- AsBeLi(11-20) surface [P6<sub>3</sub>mc, #186], 5.8 Å film: EV93 electron affinity 3.52 eV
- AlAs<sub>2</sub>In(11-20) surface [P3m1, #156], 12.4 Å film: GGA-PBEsol electron affinity 4.04 eV
- AsCu<sub>2</sub>GaSe<sub>4</sub>(100) surface [I-42m, #121], 5.7 Å film: BEEF-vdW electron affinity 5.76 eV
- Ga4AlP4Sb [Cm], (010) surface, 5.9 Å film: HSE electron affinity 4.78 eV
- HfS<sub>8</sub>V<sub>2</sub>Zr [C2/m, #12], two-dimensional structure, 1 layer: HSE06+D3(BJ) (remark: doubtful) electron affinity 5.99 eV
- MnMoO<sub>6</sub>Te [P2<sub>1</sub>2<sub>1</sub>2, #18], two-dimensional structure, 2 layers: HSE (remark: not the ground state) electron affinity 4.63 eV
- CdI2-type HfSe<sub>2</sub>, two-dimensional structure, 4 layers: r²SCAN electron affinity 5.02 eV
- HfIn<sub>2</sub>O<sub>5</sub>, thin film exposing the (001) face, about 11 Å thick (on the ordered crystal's own axes), with Sc for the outermost In: HSE electron affinity 1.82 eV
- BrI<sub>2</sub>Li<sub>3</sub>(100) surface [Imm2, #44], 10.9 Å film: r²SCAN electron affinity 1.72 eV
- CsAlCl4 [Pnma], (100) surface, 17.5 Å film: GGA-PBEsol electron affinity 1.67 eV
- Pb2Bi2S5 [P-3m1], sheet, 1 layer: DFT-LDA electron affinity 5.53 eV
- O<sub>2</sub>Ta(001) surface [P2<sub>1</sub>/c, #14], 5.1 Å film: SG4 electron affinity 3.71 eV
- Ba<sub>2</sub>GeO<sub>2</sub>Te<sub>2</sub>(010) surface [P2<sub>1</sub>/m, #11], 9.6 Å film: r²SCAN electron affinity 3.28 eV
- GeOSr<sub>3</sub>(001) surface [Pnma, #62], 3.5 Å film: HSE electron affinity 2.30 eV
- AlCuSSe(010) surface [Cc, #9], 7.6 Å film: HLE16 electron affinity 4.37 eV
- Hg<sub>2</sub>Se<sub>2</sub>Te<sub>3</sub>Zn<sub>3</sub>(11-20) surface [R3m, #160], 4.3 Å film: GGA-PBEsol electron affinity 3.68 eV
- O<sub>3</sub>Rb(001) surface [P2<sub>1</sub>/c, #14], 7.4 Å film: EV93 electron affinity 2.99 eV
- H<sub>6</sub>Mg<sub>2</sub>Sr(11-20) surface [P-31m, #162], 10.2 Å film: GGA-PBEsol (remark: doubtful: the cells may differ in a second way, such as a distortion that only some of them made, so their differences needn't come from the stated change) electron affinity 2.53 eV
- HgS<sub>2</sub>Zn, thin film exposing the (100) face, about 10 Å thick (on the ordered crystal's own axes), with Se for the outermost S: GGA-PBEsol electron affinity 4.43 eV
- HfSr<sub>2</sub>Te<sub>4</sub>(010) surface [Pbam, #55], 13.1 Å film: N12-SX electron affinity 3.22 eV
- O<sub>3</sub>ScV(11-20) surface [R-3, #148], 5.1 Å film: HSE (remark: doubtful) electron affinity 4.01 eV
- Br<sub>2</sub>Se<sub>2</sub>Zr [P-1, #2], two-dimensional structure, 2 layers: HSEsol electron affinity 4.25 eV
- monoclinic NaS<sub>2</sub>Sb(001) surface [C2/c, #15], 8.5 Å film: DFT-LDA electron affinity 4.19 eV
- SrHOBr [C2/m], (010) surface, 6.4 Å film: HISS electron affinity 1.37 eV
- I<sub>2</sub>NbSe<sub>2</sub>, two-dimensional structure: HSE12 electron affinity 3.70 eV
- Rb2LiAlF6 [P-3m1], (11-20) facet, 5.9 Å thick layer: GGA-PBEsol electron affinity 1.39 eV
- AsMnO<sub>8</sub>Y<sub>2</sub>(100) surface [I-4m2, #119], 7.1 Å film: optPBE-vdW electron affinity 4.97 eV
- AlGaP<sub>2</sub>(11-20) surface [R-3m, #166], 3.8 Å film: HSE electron affinity 4.22 eV
- Sc<sub>2</sub>Te<sub>3</sub>(11-20) surface [R-3, #148], 3.5 Å film: GGA-PBEsol electron affinity 4.17 eV
- BrOSc, substitutional lutetium on the scandium site (Lu<sub>Sc</sub>) in a sheet, 1 in 8: HSEsol (remark: doubtful) electron affinity 3.28 eV
- InSe<sub>2</sub> [C2/m, #12], two-dimensional structure, 2 layers: HSE03 electron affinity 4.98 eV
- AuBa<sub>2</sub>Sb(110) surface [Fm-3m, #225], 8.6 Å film: HSE electron affinity 2.54 eV